Calculations on KAgTiF6 (P312) with SevenNet-l3i5+D3(BJ) (machine-learned potential) yield an E_form of -2.84 eV per atom.

With r2SCAN, we obtain for TaW3N4 (Cmm2, no. 35) an E_form of -0.46 eV per atom.